First-principles data

compound	symmetry	method	harmonic mean of the directional hole effective masses [m₀]	maximum phonon frequency at Γ (simulation cell) [cm-1]	enthalpy of mixing ΔH$_{mix}$ from the Immm end members BaMg$_2$S$_3$ and BaMg$_2$Se$_3$ [meV/atom]
ordered BaMg$_2$Se$_{2.5}$S$_{0.5}$	C2	r²SCAN	0.453	299.2	0.526